Simulation summary

[r2SCAN+rVV10] methylated a-SiO₂ (SiOCH model) with 2.8 Si-CH₃ and 1.4 OH per nm², reaction O-H* + Ru(cymene)(chd) → O-Ru(chd)(cymene·H)* (Ru(cymene)(chd) = (1,3-cyclohexadiene)(p-cymene)ruthenium) at a full inhibitor layer of bis(dimethylamino)dimethylsilane (bound by SiMe2(NMe2)2 + H* → SiC4H12N* + C2H7N; 0.7 per nm²), 1.45 nm² cell (remark: not checked against measurements; an unconfirmed saddle; one patch of a glass that a learned potential made; the slab may have a lower form): transition-state energy (relative to the separated reactants) = 0.97 eV, activation barrier (from the adsorbed state) = 1.81 eV, shift of the transition-state energy by the inhibitor (inhibited less uninhibited surface, each at its best site) = 0.25 eV